Simulation summary

two-layer MoSSe stack with atomic planes Se, Mo, S, S, Mo, Se from bottom to top, in the intermediate stacking halfway between AbA BcB and AbA CaC, -4% equibiaxial strain, bottom-up stacking notation, uppercase anions by RPA@PBEsol on r²SCAN+rVV10 geometries (remark: not checked against measurements; sensitive to the layer spacing, which this method didn't relax) -> energy relative to AbA BcB stacking 12.52 meV per unit cell